Ca$_3$ZnTa$_4$N$_4$O$_8$ (space group #111) by PBEsol (remark: doubtful) => electron effective mass m* 1.10 m_0